Computed values

ordered La₂YP₀.₅Sb₂.₅ (P-1, No. 2) / r2SCAN meta-GGA / average nearest-neighbor distance around Y (CN = 6): 3.133 Å
Al1 La2 O6 Y1 (P2₁/c, No. 14) / r2SCAN meta-GGA / average nearest-neighbor distance around Y (CN = 6): 2.227 Å / average nearest-neighbor distance around Al (CN = 6): 1.940 Å
S6 Y5 (C2/m, No. 12) / r2SCAN meta-GGA / average nearest-neighbor distance around Y (CN = 6): 2.755 Å